Computed values

Compound	System	Functional	Result
the third transition state in the aqueous cleavage of the Ge-N bond of GeF3-NHGe(OH)3 (a cluster model of the oxidised surface of a nitride of Ge) by F⁻	3 further explicit waters, etchant at 1 mol/L, associative path; at this point: 3 H transfers	B3LYP-D4/C-PCM	Ge-N bond distance (bond to the leaving group) 1.944 Å; imaginary frequency magnitude 552 1/cm
first saddle point for Ge-N bond cleavage in GeF₃-NHGe(OH)₃, a cluster model of an oxidised germanium nitride surface, by HCl in water	3 further explicit waters, etchant at 1 mol/L, its parts already together, associative path; at this point: Ge-Cl forms	B3LYP-D4/C-PCM	Ge-N bond distance (bond to the leaving group) 1.784 Å; imaginary frequency magnitude 44 1/cm; interatomic distance r(Ge-Cl) for the developing bond 3.305 Å; angle between the forming bond and the leaving-group bond 72 deg